DFT results

VSSe in P6_3mc, freestanding sheet, thickness of 3 layers by MS2 -> electronic DOS in a window of about ±0.2 eV centered on the Fermi energy 0.770 states/eV per atom
PbPTe3 in R-3, freestanding sheet, 1-layer by rSCAN -> calculated direct band gap 1.470 eV
Si5C3Ge2 in C2 by DFT-PBEsol -> formation enthalpy 0.13 eV atom⁻¹
HfZrN in Pmn2_1, (100)-oriented surface, film 6.6 angstroms in thickness by DFT (LDA) -> vacuum work function 2.92 eV